DFT results

Q: What does r2SCAN give for Co2MnMg3 (Fd-3m)?
A: The density of states at the Fermi level is 0.64 per eV per atom.